Simulation summary

r2SCAN meta-GGA predicts that W at the (20-21)[1-210] symmetric tilt grain boundary in hcp Ru (1.39 solute atoms per nm²) (remark: this method missed its lab check) has a strongest-binding-site segregation energy, relative to the most stable site in bulk Ru (negative if bound) of -0.20 eV.